First-principles data

According to r2SCAN, TlAg$_{4}$F$_{7}$ [P-1, No. 2] has a mean Bader basin volume (Tl) of 14.9 Å³, a mean Bader basin volume (Ag) of 18.8 Å³ and a mean Bader basin volume (F) of 13.5 Å³. According to r2SCAN, TaNi$_{3}$Se$_{4}$ [P-43m, No. 215] has a mean Bader basin volume (Ni) of 14.3 Å³, a mean Bader basin volume (Ta) of 14.1 Å³ and a mean Bader basin volume (Se) of 27.8 Å³. At the r2SCAN+rVV10 level, KAu$_{2}$AsS$_{4}$ [I222, No. 23] shows a mean Bader basin volume (K) of 22.1 Å³, a mean Bader basin volume (Au) of 27.2 Å³, a mean Bader basin volume (As) of 14.4 Å³ and a mean Bader basin volume (S) of 27.6 Å³. According to r2SCAN, La$_{4}$Sn$_{2}$Sb [I-42d, No. 122] has a mean Bader basin volume (La) of 26.3 Å³, a mean Bader basin volume (Sn) of 43.7 Å³ and a mean Bader basin volume (Sb) of 43.2 Å³. At the r2SCAN level, Bi$_{6}$O$_{7}$Cl$_{3}$F [Pnma, No. 62] shows a mean Bader basin volume (Bi) of 19.0 Å³, a mean Bader basin volume (O) of 12.9 Å³, a mean Bader basin volume (Cl) of 28.0 Å³ and a mean Bader basin volume (F) of 13.9 Å³. At the r2SCAN+rVV10 level, KTl$_{2}$InBr$_{6}$ [R-3, No. 148] shows a mean Bader basin volume (K) of 21.6 Å³, a mean Bader basin volume (Tl) of 35.9 Å³, a mean Bader basin volume (In) of 14.9 Å³ and a mean Bader basin volume (Br) of 39.5 Å³. At the r2SCAN level, Eu$_{2}$SiS$_{4}$ [P2$_{1}$/m, No. 11] shows a mean Bader basin volume (Eu) of 20.3 Å³, a mean Bader basin volume (Si) of 5.4 Å³ and a mean Bader basin volume (S) of 29.9 Å³. According to r2SCAN+U, BaCu$_{2}$(PO$_{4}$)$_{2}$ [P-1, No. 2] has a mean Bader basin volume (Ba) of 24.5 Å³, a mean Bader basin volume (Cu) of 8.9 Å³, a mean Bader basin volume (P) of 2.8 Å³ and a mean Bader basin volume (O) of 14.1 Å³. At the r2SCAN+U level, CuMgAuO$_{4}$ [Imma, No. 74] shows a mean Bader basin volume (Cu) of 10.3 Å³, a mean Bader basin volume (Mg) of 5.5 Å³, a mean Bader basin volume (Au) of 17.2 Å³ and a mean Bader basin volume (O) of 15.0 Å³. According to r2SCAN+rVV10, C$_{16}$H$_{22}$O$_{10}$Pb$_{2}$ [P-1, No. 2] has a mean Bader basin volume (Pb) of 23.3 Å³, a mean Bader basin volume (H) of 6.2 Å³, a mean Bader basin volume (C) of 8.7 Å³ and a mean Bader basin volume (O) of 15.6 Å³. According to r2SCAN, La$_{4}$Ni$_{2}$Ru [I-42d, No. 122] has a mean Bader basin volume (La) of 24.4 Å³, a mean Bader basin volume (Ni) of 25.0 Å³ and a mean Bader basin volume (Ru) of 28.8 Å³. According to r2SCAN+U+rVV10, CuPtCl$_{4}$ [C2/c, No. 15] has a mean Bader basin volume (Cu) of 10.7 Å³, a mean Bader basin volume (Pt) of 20.5 Å³ and a mean Bader basin volume (Cl) of 26.3 Å³. At the r2SCAN level, V$_{3}$Co$_{5}$ [Cmmm, No. 65] shows a mean Bader basin volume (V) of 9.8 Å³ and a mean Bader basin volume (Co) of 12.9 Å³. According to r2SCAN+rVV10, Rb$_{7}$AuO$_{2}$I$_{2}$ [Imm2, No. 44] has a mean Bader basin volume (Rb) of 30.9 Å³, a mean Bader basin volume (Au) of 49.2 Å³, a mean Bader basin volume (O) of 25.7 Å³ and a mean Bader basin volume (I) of 62.0 Å³. At the r2SCAN+rVV10 level, Eu$_{2}$SnBr$_{6}$ [R-3m, No. 166] shows a mean Bader basin volume (Eu) of 21.2 Å³, a mean Bader basin volume (Sn) of 24.1 Å³ and a mean Bader basin volume (Br) of 40.6 Å³. At the r2SCAN level, Mg$_{4}$NiAg$_{2}$ [R-3m, No. 166] shows a mean Bader basin volume (Mg) of 7.1 Å³, a mean Bader basin volume (Ni) of 24.3 Å³ and a mean Bader basin volume (Ag) of 38.5 Å³. At the r2SCAN+rVV10 level, C$_{7}$H$_{8}$N$_{2}$S [P2$_{1}$/c, No. 14] shows a mean Bader basin volume (C) of 10.3 Å³, a mean Bader basin volume (H) of 5.3 Å³, a mean Bader basin volume (N) of 14.9 Å³ and a mean Bader basin volume (S) of 32.1 Å³. At the r2SCAN level, ScAu$_{3}$Zn$_{2}$ [P-3m1, No. 164] shows a mean Bader basin volume (Sc) of 10.3 Å³, a mean Bader basin volume (Au) of 22.1 Å³ and a mean Bader basin volume (Zn) of 12.4 Å³. At the r2SCAN level, NbVB$_{3}$ [Cmcm, No. 63] shows a mean Bader basin volume (Nb) of 10.9 Å³, a mean Bader basin volume (V) of 9.3 Å³ and a mean Bader basin volume (B) of 8.5 Å³. At the r2SCAN level, Hf$_{2}$ZnSi$_{2}$ [C2/m, No. 12] shows a mean Bader basin volume (Hf) of 14.8 Å³, a mean Bader basin volume (Zn) of 14.3 Å³ and a mean Bader basin volume (Si) of 18.8 Å³. At the r2SCAN level, Cs$_{4}$NaHg$_{3}$F$_{12}$ [Im-3m, No. 229] shows a mean Bader basin volume (Cs) of 33.1 Å³, a mean Bader basin volume (Na) of 8.6 Å³, a mean Bader basin volume (Hg) of 16.6 Å³ and a mean Bader basin volume (F) of 15.4 Å³. According to r2SCAN+U, chiolite-type Na$_{5}$Fe$_{3}$F$_{14}$ [P4/mnc, No. 128] has a mean Bader basin volume (Na) of 8.8 Å³, a mean Bader basin volume (Fe) of 7.1 Å³ and a mean Bader basin volume (F) of 15.0 Å³. According to r2SCAN+rVV10, La$_{6}$BiS$_{4}$ [Cmcm, No. 63] has a mean Bader basin volume (La) of 25.5 Å³, a mean Bader basin volume (Bi) of 45.5 Å³ and a mean Bader basin volume (S) of 27.9 Å³. At the r2SCAN level, LaScAl [P4/nmm] shows a mean Bader basin volume (La) of 32.9 Å³, a mean Bader basin volume (Sc) of 15.4 Å³ and a mean Bader basin volume (Al) of 31.1 Å³. At the r2SCAN+rVV10 level, C$_{23}$H$_{24}$Cl$_{2}$CoN$_{5}$O$_{2}$P [P1, No. 1] shows a mean Bader basin volume (N) of 12.5 Å³, a mean Bader basin volume (H) of 6.2 Å³, a mean Bader basin volume (Co) of 11.3 Å³, a mean Bader basin volume (C) of 10.8 Å³, a mean Bader basin volume (P) of 4.3 Å³ and a mean Bader basin volume (O) of 18.6 Å³. At the r2SCAN level, MoMnPt14 [P4/mmm] shows a mean Bader basin volume (Mo) of 11.9 Å³, a mean Bader basin volume (Mn) of 9.4 Å³ and a mean Bader basin volume (Pt) of 15.8 Å³. At the r2SCAN level, Mn$_{2}$GaC [R3m, No. 160] shows a mean Bader basin volume (Mn) of 10.0 Å³, a mean Bader basin volume (Ga) of 16.0 Å³ and a mean Bader basin volume (C) of 9.3 Å³. According to r2SCAN, Ca2NbIr3 [P63/mmc] has a mean Bader basin volume (Ca) of 12.3 Å³, a mean Bader basin volume (Nb) of 15.2 Å³ and a mean Bader basin volume (Ir) of 23.9 Å³. At the r2SCAN level, Ca$_{4}$AuBi [P2$_{1}$/m, No. 11] shows a mean Bader basin volume (Ca) of 17.6 Å³, a mean Bader basin volume (Au) of 53.9 Å³ and a mean Bader basin volume (Bi) of 61.0 Å³. According to r2SCAN, La$_{4}$Rh$_{3}$Si [Pmm2, No. 25] has a mean Bader basin volume (La) of 23.1 Å³, a mean Bader basin volume (Rh) of 26.1 Å³ and a mean Bader basin volume (Si) of 24.4 Å³. At the r2SCAN level, Hf$_{6}$IrIn$_{2}$ [P-62m, No. 189] shows a mean Bader basin volume (Hf) of 18.2 Å³, a mean Bader basin volume (Ir) of 27.5 Å³ and a mean Bader basin volume (In) of 27.6 Å³. According to r2SCAN, Sc$_{4}$GaAsTe$_{2}$ [P2/m, No. 10] has a mean Bader basin volume (Sc) of 12.1 Å³, a mean Bader basin volume (Ga) of 31.6 Å³, a mean Bader basin volume (As) of 31.8 Å³ and a mean Bader basin volume (Te) of 37.1 Å³.